First-principles data

wurtzite ZnO, Ag<sub>Zn</sub>–Vac<sub>Zn</sub> complex, charge 0, spin 1/2, about Cs symmetry, nucleus: Zn with 4 O at 1.96 to 1.98 Å, 4.39 Å from the atom with the most spin, mean of 2 alike / PBEsol on HSE06 geometries (remark: not a gapped ground state in this method; the isotropic part lacks core polarization) / ⁶⁷Zn isotropic hyperfine interaction A<sub>iso</sub> -2.39 MHz / Zn-67 anisotropic HFCC A<sub>dip</sub> (A∥ = A<sub>iso</sub> + 2A_dip) 0.40 MHz